clean TiN(100) surface, tricarbonyl(trimethylenemethane)ruthenium adsorbed on a full inhibitor layer of iodoethane (bound by EtI → C2H5* + I*; 1.7 per nm²), less one molecule per cell,, A = 1.78 nm², P = 10 Pa; transition-state theory on r2SCAN+rVV10 (remark: not checked against measurements; a better pose may have been missed; its electronic state is in doubt; with estimated vibrations); log10(equilibrium coverage) of the molecularly adsorbed species at 250 °C, as a fraction of sites and with reactions neglected -3.9